Calculated properties

formula & space group & method & remark & net moment [μB/atom] \\
\hline
MgRuB2 & Pnma & r²SCAN & - & 0.0 \\
Mn2Si4O11 & P-1 & r2SCAN+U+rVV10 & - & 0.0 \\
Y7Ir6 & R-3m & r²SCAN & - & 0.0 \\
BaNb2O6 & Pbam & r2SCANh & - & 0.0 \\
Al3TaO7 & P-1 & r²SCAN & - & 0.0 \\
Zr2PbN & P63/mmc & r²SCAN & - & 0.0 \\
Ti6Ni17Si7 & I4mm & r²SCAN & - & 0.0 \\
Ca2Sb & I4/mmm & r2SCAN+rVV10 & - & 0.0 \\
CsRbAg2PdTe3 & P21/m & r²SCAN & - & 0.0 \\
Na10YSb9Te20 & C2/c & r²SCAN & - & 0.0 \\
CdAlSbS & R3m & r2SCAN+rVV10 & - & 0.0 \\
PaHfO4 & P2/c & r²SCAN & - & 0.0 \\
HfV2O7 & P21 & r²SCAN & - & 0.0 \\
K6Li3Al3Sb2As4 & Ibam & r2SCAN+rVV10 & - & 0.0 \\
KGe3P3 & C2/m & r2SCAN+rVV10 & - & 0.0 \\
Y13N15 & Cmmm & r²SCAN & - & 0.0 \\
DyPdSb & F-43m & r2SCANh & 4f moments left out & 0.0 \\
Pd3Au7 & P3 & r²SCAN & - & 0.0 \\
Na2Lu4Si7CP2N16 & Cm & r²SCAN & - & 0.0 \\
Y5Ni10Al2 & Cm & r²SCAN & - & 0.0 \\
VW8In & I4/mmm & GGA-PBEsol & - & 0.0 \\
ZrGe2 & P6222 & r²SCAN & - & 0.0 \\
MoSeS & Cm & r²SCAN & - & 0.0 \\
Sc3InB4Sb2 & P-3m1 & r²SCAN & - & 0.0 \\
Y7H2O7F5 & R3 & r²SCAN & - & 0.0 \\
MgZrSb & P4/nmm & r²SCAN & - & 0.0 \\
NiCu2Zn & P4/mmm & r²SCAN & - & 0.0 \\
BaNb2O4 & P63/mmc & r²SCAN & - & 0.0 \\
YCr4C4 & I4/m & r²SCAN & - & 0.4 \\
Sr7MgBi4I4 & Pc & r2SCAN+rVV10 & - & 0.0 \\
LaAlN2 & Pna21 & r²SCAN & - & 0.0 \\
KV2O5 & P21/c & r²SCAN & the magnetic order is undecided & 0.1 \\